{"compound": "o-HfO2", "space_group": "Pca2_1, no. 29", "system": "Mg–vacancy defect pair (MgHf–VO), minimum-energy configuration at every charge state", "method": "r2SCAN meta-GGA", "remark": "not checked against measurements", "V_rel (q = 0) [Å3]": 0.2, "slope of the defect formation energy versus biaxial strain in the (001) plane (tensile positive) for charge state 0 [meV/%]": 62, "strain coefficient of the formation energy for uniaxial stress along [100], tension positive, charge state q = 0 [meV/%]": 33}
{"compound": "AlN", "system": "Zr–H defect pair (Zr_Al–H_i), minimum-energy configuration at every charge state", "method": "HSE06 hybrid DFT", "remark": "the pair may not be bound; not checked against measurements", "relaxation volume ΔV_rel of the +2 charge state, Fermi energy at the valence band edge [Å3]": 10.6, "charge-state +2 relaxation volume, Fermi level pinned to the conduction band edge [Å3]": 24.5, "slope of defect formation energy vs. (001) biaxial tensile strain, charge state +2, Fermi level at VBM [meV/%]": -63, "dE_f/dε for uniaxial stress ∥ [100] (ε > 0 in tension, q = +2, EF = E_VBM, min. over orientations) [meV/%]": -26, "max. dE_f/dε over orientations (uniaxial stress ∥ [100], tensile ε > 0, q = +2, EF = E_VBM) [meV/%]": -21}
{"compound": "4H-SiC", "space_group": "P63mc", "system": "O on C's site next to P on C's site, in its lowest form at each charge", "method": "HSE06 hybrid DFT", "remark": "not checked against measurements", "relaxation volume ΔV_rel of the +1 charge state, Fermi energy at the valence band edge [Å3]": 13.0, "charge-state +1 relaxation volume, Fermi level pinned to the conduction band edge [Å3]": 13.3, "slope of defect formation energy vs. (001) biaxial tensile strain, charge state +1, Fermi level at VBM [meV/%]": -334, "dE_f/dε for uniaxial stress ∥ [100] (ε > 0 in tension, q = +1, EF = E_VBM, min. over orientations) [meV/%]": -219, "max. dE_f/dε over orientations (uniaxial stress ∥ [100], tensile ε > 0, q = +1, EF = E_VBM) [meV/%]": 15}
{"compound": "Si", "system": "substitutional Pt (PtSi), minimum-energy configuration at every charge state", "method": "HSE06 hybrid DFT", "relaxation volume ΔV_rel of the +2 charge state, Fermi energy at the valence band edge [Å3]": -0.7, "charge-state +2 relaxation volume, Fermi level pinned to the conduction band edge [Å3]": -6.4, "slope of defect formation energy vs. (001) biaxial tensile strain, charge state +2, Fermi level at VBM [meV/%]": 6, "slope of defect formation energy vs. tensile strain, uniaxial stress along [110], charge +2, Fermi level at the valence band edge [meV/%]": 3}
{"compound": "GaN", "system": "substitutional Cl on the N site (ClN), minimum-energy configuration at every charge state", "method": "r2SCAN meta-GGA", "remark": "not checked against measurements", "relaxation volume ΔV_rel of the +2 charge state, Fermi energy at the valence band edge [Å3]": 15.0, "charge-state +2 relaxation volume, Fermi level pinned to the conduction band edge [Å3]": 26.5, "slope of defect formation energy vs. (001) biaxial tensile strain, charge state +2, Fermi level at VBM [meV/%]": -344, "slope of defect formation energy vs. tensile strain, uniaxial stress along [100], charge +2, Fermi level at the valence band edge [meV/%]": -116}
{"compound": "cubic O3Sc2", "space_group": "Ia-3, no. 206", "system": "Cu interstitial (Cu_i), at the global minimum of its migration energy profile", "method": "r2SCAN meta-GGA", "remark": "a rival form or path lies close; not checked against measurements", "relaxation volume ΔV_rel of the +1 charge state, Fermi energy at the valence band edge [Å3]": 7.4, "charge-state +1 relaxation volume, Fermi level pinned to the conduction band edge [Å3]": 8.7}
{"compound": "monoclinic ZrO2", "space_group": "P21/c", "system": "interstitial N, in the lowest form on its migration path", "method": "HSE06 hybrid DFT", "remark": "not checked against measurements", "relaxation volume ΔV_rel of the +3 charge state, Fermi energy at the valence band edge [Å3]": 8.8, "charge-state +3 relaxation volume, Fermi level pinned to the conduction band edge [Å3]": 7.1}
{"compound": "AlMo3", "space_group": "Pm-3n, no. 223", "system": "H interstitial (H_i), another low-energy site, H with 3 Mo and 1 Al neighbors, 1.70 Å from the nearest ideal Mo lattice position", "method": "r2SCAN meta-GGA", "remark": "rough, from a coarse k-mesh", "relaxation volume [Å3]": 3.2}
{"compound": "quartz (O2Si)", "space_group": "P3_221, no. 154", "system": "F–H defect pair (F_i–H_i), minimum-energy configuration at every charge state", "method": "r2SCAN meta-GGA", "remark": "not checked against measurements", "V_rel (q = 0) [Å3]": 30.6, "slope of the defect formation energy versus biaxial strain in the (001) plane (tensile positive) for charge state 0 [meV/%]": -139, "dE_f/dε for uniaxial stress ∥ [100] (ε > 0 in tension, q = 0, min. over orientations) [meV/%]": -99, "strain sensitivity of the defect formation energy under [100] uniaxial tensile stress, signed maximum over orientations (q = 0) [meV/%]": -28}
{"compound": "α-Al2O3", "space_group": "R-3c, no. 167", "system": "N–vacancy defect pair (NO–VO), minimum-energy configuration at every charge state", "method": "r2SCAN meta-GGA", "remark": "not checked against measurements", "relaxation volume ΔV_rel of the -1 charge state, Fermi energy at the valence band edge [Å3]": 1.7, "charge-state -1 relaxation volume, Fermi level pinned to the conduction band edge [Å3]": -6.2, "slope of defect formation energy vs. (001) biaxial tensile strain, charge state -1, Fermi level at VBM [meV/%]": -124, "dE_f/dε for uniaxial stress ∥ [100] (ε > 0 in tension, q = -1, EF = E_VBM, min. over orientations) [meV/%]": -72, "max. dE_f/dε over orientations (uniaxial stress ∥ [100], tensile ε > 0, q = -1, EF = E_VBM) [meV/%]": -14}